Task: estimate the transition-state theory on optB88-vdW//r2SCAN+rVV10 result for (2,4-dimethylpentadienyl)(ethylcyclopentadienyl)ruthenium adsorbed on a full inhibitor layer of pyridine (bound by pyridine → pyridine*; 2.5 per nm²) on bare ruthenium(0001) (10 Pa gas pressure, 1.57 nm² cell) (remark: not checked against measurements; with estimated vibrations).
Answer: log10 of the fractional coverage of physisorbed or chemisorbed intact molecules in equilibrium with the gas at 250 °C, not counting reactions -6.3

Q: What does transition-state theory on optB88-vdW//r2SCAN+rVV10 give for Si2Cl6 adsorbed on a full inhibitor layer of (dimethylamino)trimethylsilane (bound by SiMe3(NMe2) + H* → SiC3H9* + C2H7N; 0.7 per nm²) on SiOCH model surface of methylated a-SiO2 (2.8 Si-CH3/nm², 1.4 OH/nm²) (10 Pa gas pressure, 1.45 nm² cell) (remark: not checked against measurements; one patch of a glass that a learned potential made; the slab may have a lower form; with estimated vibrations)?
A: The log10 of the fractional coverage of physisorbed or chemisorbed intact molecules in equilibrium with the gas at 400 °C, not counting reactions is -8.5.

Q: What does transition-state theory on r2SCAN+rVV10 give for (cyclopentadienyl)tris(dimethylamido)hafnium adsorbed on a full inhibitor layer of benzenethiol (bound by PhSH → C6H5* + S* + ½ H2; 2.0 per nm²) on bare tungsten(110) (10 Pa gas pressure, 1.48 nm² cell) (remark: not checked against measurements; with estimated vibrations)?
A: The log10 of the fractional coverage of physisorbed or chemisorbed intact molecules in equilibrium with the gas at 250 °C, not counting reactions is -6.1.

Q: What does transition-state theory on ωB97M-V//r2SCAN+rVV10 give for (1,3-cyclohexadiene)(p-cymene)ruthenium adsorbed on amorphous Si3N4 film surface with NH2 and NH site densities of 4.3 and 4.3 nm⁻², respectively (10 Pa gas pressure, 1.16 nm² cell) (remark: not checked against measurements; one patch of a glass that a learned potential made; the slab has a lower form)?
A: The log10 of the fractional coverage of physisorbed or chemisorbed intact molecules in equilibrium with the gas at 250 °C, not counting reactions is -4.0.